Calculations on Ca4MoW2SeO16 (space group P2) with HSE12s (remark: doubtful: it includes the strain energy of another functional's geometry) yield an energy of mixing ΔE_mix (reference states: Ca2MoWO8 and Ca2WSeO8, both in space group P2/c) of 0.051 meV per atom.